| crystal | system | theory | work function [eV] |
|---|---|---|---|
| Hf2TiS2Se4 | As_S in a sheet, 1 out of 6 | DFT-PBEsol | 5.63 |